With DFT (PBEsol), we obtain for FeB2 (Pnma) a heat of formation of -0.39 eV/atom.

With r²SCAN0, we obtain for Ca7Mg24CrO32 (C2/m) a heat of formation of -2.93 eV/atom.